Computed values

tetragonal Co1 Mg1 in P4/mmm, tetragonal
functional: DFT (r2SCAN)
D(E) averaged from about 0.2 eV below to about 0.2 eV above E_F: 0.358 states/eV per atom
mean Fermi velocity ⟨v_F⟩: 5.439 10⁵ m/s
spin polarization around the Fermi energy: -2.80 %
maximum local spin moment: 1.464 μB

Pt5Tl in Cmmm
functional: DFT (r2SCAN)
lattice constant a: 4.095 angstrom
cell parameter along the b axis: 12.03 angstrom
unit-cell parameter c: 3.963 angstrom
ρ_calc: 20.08 g/cm^3
average distance from each atom to its closest neighbor: 2.793 angstrom